DFT results

At the PBE+D4 level, HgPBr (space group Cm) shows a N(E) within ~0.2 eV of EF of 0.119 states/eV per atom.

According to LDA, TiMnGa2 (space group Cmmm, No. 65) (ε_biax = +0.75% in the (001) plane) has a N(E) within ~0.2 eV of EF of 0.712 states/eV per atom, a spin polarization near the Fermi level of 6.93 % and a maximum atom-resolved spin moment of 2.262 μB.